Simulation summary

HSE06 on r²SCAN geometries run on amorphous gallium-zinc oxide (1:1 Ga:Zn), Ga atom (bonded to 4 O; 3.44 Å from the defect) at an O vacancy (charge 0; the missing O was bonded to 2 Ga and 1 Zn; nearest metals Zn at 1.4 Å, Ga at 1.7 Å, Ga at 3.0 Å, Ga at 3.1 Å and Ga at 3.4 Å) (remark: such values missed their lab check; a learned potential made the glass) finished: quadrupole coupling C_Q of ⁷¹Ga = 13.9 MHz
r²SCAN+rVV10 on r²SCAN geometries run on pristine Mo(110) after an uptake of 14.3 N atoms nm⁻², recoil ejection of N from the surface, outermost surface N, 2-fold coordinated to Mo, kicked straight out along the normal, lateral cell area 0.84 nm², 0 K (remark: the same calculation in r2SCAN missed its lab check on differences between elements' cohesive energies) finished: frozen-atom removal energy (to take neutral N far away with every atom frozen) = 6.91 eV
DD-r²SCAN run on baddeleyite-type HfO2, complex formed by F at the O position and Lu at the Hf position, lowest-energy structure taken separately for each charge (remark: not checked against measurements) finished: relaxation volume (charge +1, Fermi level at the valence band top) = 4.2 Å³, relaxation volume (charge +1, Fermi level at the conduction band bottom) = 5.5 Å³
RPBE//rev-vdW-DF2 run on CH3CH2OH(ads) → CH2CH2OH(ads) + H(ads) on Ru(0001) with 1.3 nm⁻² of preadsorbed hexafluoroacetylacetonate, 1.59 nm² cell, hfac: hexafluoroacetylacetonate (remark: any barrier to entering the layer is left out) finished: energy of the transition state relative to the gas-phase reactant = 0.64 eV
PBEsol on HSE06 geometries run on diamond cubic Si (space group Fd-3m), Pt on Si's site next to S on Si's site, charge 0, spin 1, about C3v symmetry, nucleus: Si with 1 Pt at 2.32 Å and 3 Si at 2.34 to 2.36 Å, 2.32 Å from the atom with the most spin, mean of 3 alike (remark: the ground state is unsure; a mean over unlike nuclei or directions; not a gapped ground state in this method; sensitive to the k-mesh) finished: net spin on the atom (in its Voronoi cell) = 0.101 electrons
rev-vdW-DF2 run on TiCpCl adsorbed on Si/Ti-terminated Ti5Si3(0001) (remark: the program warned about an electronic state) finished: longest C-C bond length within the adsorbate = 1.54 Å, Ti-Cl bond length within the adsorbate = 2.47 Å
r²SCAN ΔSCF on r²SCAN+rVV10 geometries run on TiN(111) slab capped by a complete layer of NH in place of the next N plane, F atom (in F4S, which has no bond to the surface; bonded to S; one of 2 alike) of reacted SF6 (split into F4S (with no bond to the surface) and 2 × F (on Ti)), adsorbed at an areal density of 1.08/nm² (remark: not checked against measurements; an idealized termination; other products may be lower) finished: initial-state part of the F 1s shift (relative to F bonded to S in gaseous SF6, after adding the adsorbate-free surface's work function) = -1.68 eV
ωB97M-V//ωB97X-D3(BJ) run on gaseous MnCp(CO)(SMe2), name: carbonyl(cyclopentadienyl)(dimethyl sulfide)manganese (remark: the singlet is spin-contaminated, so the true gap is probably about twice this) finished: electronic energy of the singlet relative to the triplet = 0.37 eV